First-principles data

formula, space group, case, measured, theory, remark, result
KMg2Cd2As3, R-3m, -, -, DFT-PBEsol, -, shear modulus (Hill average) 24.29 GPa; Young's modulus (Hill average) 60.15 GPa; elastic constant C11 89.67 GPa; elastic constant C12 33.75 GPa; elastic constant C13 15.15 GPa; elastic constant C33 54.16 GPa
CsAlS2, C2/c, +0.8% [010] uniaxial strain, -, TASK, -, calculated smallest direct gap 5.785 eV
W6IrNi, Pm-3, -, -, DFT (LDA), -, formation energy 0.06 eV/atom
Al5As3Sb2, I-4m2, -, -, PET-OMAD-S+D3(BJ) (machine-learned potential), -, shear modulus (Hill average) 31.33 GPa; Young's modulus (Hill average) 80.78 GPa; elastic constant C11 110.2 GPa; elastic constant C12 29.98 GPa; elastic constant C13 51.00 GPa; elastic constant C33 90.55 GPa
rutile TaO2, P4_2/mnm, -, -, WC, -, density of states within about 0.2 eV of the Fermi level 0.406 states/eV per atom
PdNiTe4, P2/m, -, -, DFT (LDA), -, formation energy -0.32 eV/atom
Co4As4SeS3, R3, -, -, DFT-PBEsol, -, hole mass (harmonic mean over directions) 0.468 m_e; shear modulus (Hill average) 115.3 GPa; Young's modulus (Hill average) 277.1 GPa; elastic constant C11 305.5 GPa; elastic constant C12 76.57 GPa; elastic constant C13 88.38 GPa
Zr4RhGa, I422, -, -, hybrid DFT (HSE06), -, calculated band gap 0.00 eV
AlB4N4P, R3m, -, -, DFT-PBEsol, -, lowest optical phonon at the zone centre (negative if imaginary) 156.7 cm⁻¹
LuSbSe, I4/mmm, -, -, DFT (r2SCAN), -, bulk modulus 77 GPa
Rb2AuBr, Fm-3m, -, -, DFT-PBEsol, -, calculated band gap 3.04 eV
Ga7N3SbAs3, R3, -, -, hybrid DFT (HSE06), -, density 5.894 g/cm³; mean distance to the nearest neighbour 2.151 Å; lattice constant a 9.714 Å; lattice constant c 9.067 Å; mean distance from As to its 4 nearest neighbours 2.445 Å; mean distance from Sb to its 4 nearest neighbours 2.562 Å
Mn2N, P63/mmc, at 4 GPa, -, hybrid DFT (HSE06), without LO-TO splitting, highest zone-center phonon frequency 642 cm-1
ZrPtSi2, R-3m, -, -, HSEsol, -, calculated band gap 0.00 eV
CsNaHgO2, I4mm, -, -, SevenNet-l3i5+D3(BJ) (machine-learned potential), -, formation energy -0.97 eV/atom
Zn3Y2Mn, P4/mmm, -, -, PBEsol+DMFT, -, largest lasting moment of a d shell in the paramagnet 3.358 μB; largest instantaneous moment of a d shell 3.513 μB
elpasolite Cs2LiLuCl6, -, -, a = 10.409 Å (elpasolite), hybrid DFT (HSE06), -, density 3.799 g/cm³; mean distance to the nearest neighbour 2.825 Å; lattice constant a 10.49 Å; mean distance from the Lu site to its 6 nearest neighbours 2.598 Å
AgCa2Br5, C2/c, -, -, DFT-PBEsol, -, lowest optical phonon at the zone centre (negative if imaginary) 15.66 cm⁻¹; mean electronic relative permittivity 4.384; long-wavelength refractive index (mean over directions) 2.094
Ti4AsInN2, P-6m2, -, -, DFT (r2SCAN), -, resistivity from phonons at 300 K (in the basal plane) 42.87 μΩ cm; resistivity from phonons at 300 K (along c) 49.83 μΩ cm; electron-phonon coupling constant λ 0.332; electrons' mean free path at 300 K 5.651 nm
Na3LiBr4, Pm-3m, -, -, DFT-PBEsol, -, volume 24.7 Å³/atom
V3Mo5, P4/mmm, "biaxial ε∥ = -1.5%, (001) plane", -, SG4, -, "density of states within about 0.2 eV of the Fermi level 0.557 states/eV per atom; energy relative to the unstrained cell 10.23 meV/atom; mean in-plane stress, positive in tension -7.789 GPa"
Ge7Si3, R3m, -, -, DFT-PBEsol, -, bulk modulus 76 GPa
Rb4HCl2Br, P2/m, -1% [100] uniaxial strain, -, DFT-PBEsol, without LO-TO splitting, highest zone-center phonon frequency 435 cm-1
Ta2Nb3CN4, P3m1, -, -, MACE-MPA-0 (machine-learned potential), -, elastic constant C44 91.34 GPa; Poisson's ratio (Hill average) 0.331; longitudinal speed of sound in a polycrystal 7.106 km/s; transverse speed of sound in a polycrystal 3.572 km/s; elastic Debye temperature 535.6 K